Computed values

Hf3Ge2 in P4/mbm | MS-PBEl | mean density of states in a window of roughly ±0.2 eV centred on EF 0.700 states/eV per atom
Sr2ZrIrO6 in C2/m | BEEF-vdW | net magnetization 0.1 μ_B/atom